r²SCAN gives Al1 Bi7 Ga6 (space group R3m, rhombohedral) a cell volume per atom of 32.1 Å³ per atom.
HSE gives Mn1 O6 Pb2 Te1 (space group Fm-3m, cubic) (on the lattice of Ba2MnTeO6) a softest optical mode frequency at q = 0 (negative if unstable) of -143.6 cm-1.
PET-OMat-S (machine-learned potential) predicts that MnBeZn2O4 (space group I-42m) (-0.8% uniaxial strain along [110]) (remark: without LO-TO splitting) has a maximum zone-center phonon frequency (no LO-TO splitting) of 647 cm-1.
WC gives B1 N3 Sr3 (space group P4/mmm, tetragonal) a computed bandgap energy of 0.47 eV.
HSE predicts that Al1 Si1 Te3 (space group C2/m, monoclinic) has a computed direct gap E_g,dir of 1.810 eV.
GGA-PBEsol predicts that Cs2LiInCl6 (space group P-3m1) (+0.75% uniaxial strain along [1-100]) has an E_strain of 0.116 meV atom⁻¹ and a σ (uniaxial, tension positive) of 0.175 GPa.
r²SCAN predicts that NbAgNi4 (space group F-43m) has a DOS within ~0.2 eV of E_F of 0.643 states/eV per atom, a G_VRH of 99.39 GPa, a Hill Young's modulus E_H of 258.4 GPa, an elastic stiffness coefficient c11 of 325.1 GPa, an elastic stiffness coefficient c12 of 160.1 GPa and an elastic stiffness coefficient c44 of 112.6 GPa.
MS-B86bl predicts that Mg2 N2 Ni1 (space group C2/m, monoclinic) (+1.5% biaxial strain in the (001) plane) has a DOS within ~0.2 eV of E_F of 0.136 states/eV per atom.